With PBEsol, we obtain for UV2 in P6/mmm a ΔE_f of 0.51 eV atom⁻¹.

With r2SCAN, we obtain for hafnium palladium antimonide (HfPdSb) in No. 189 a ΔE_f of -0.58 eV atom⁻¹.

Calculations on GaB2NAs2 in P3m1 with RPA@r2SCAN yield a ΔE_f of -0.28 eV atom⁻¹.

Calculations on the Mn-Pt-Ni compound MnPtNi2 in No. 123 with PBEsol yield a ΔE_f of -0.21 eV atom⁻¹.

With rSCAN, we obtain for 2H-ZnSe (remark: doubtful: it includes the strain energy of another functional's geometry) a ΔE_f of -0.85 eV atom⁻¹. Experimentally, ZnSe (stilleite, F-43m) has a formation enthalpy of -163 kJ/mol.

With r2SCAN, we obtain for cobalt silicide (CoSi2) in No. 191 a ΔE_f of 0.49 eV atom⁻¹. When CoSi2 (Fm-3m) is measured, the formation enthalpy is -102.9 kJ/mol, or -0.3555 eV/atom.

Calculations on BiAg6SbS4Se4 in No. 1 with PET-MAD-S 1.6 (machine-learned potential) yield a ΔE_f of -0.13 eV atom⁻¹.

With vdW-DF-cx, we obtain for the Zr-Mo compound Zr8Mo in No. 139 (remark: doubtful: it includes the strain energy of another functional's geometry) a ΔE_f of 0.05 eV atom⁻¹.